Dy<sub>3</sub>P<sub>2</sub>Se [No. 164] by anisotropic Eliashberg theory in r²SCAN -> superconducting temperature by anisotropic Eliashberg theory in r2SCAN 0.0 K
ZrSi2-type HfSi<sub>2</sub> by anisotropic Eliashberg theory in r²SCAN -> superconducting temperature by anisotropic Eliashberg theory in r2SCAN 0.0 K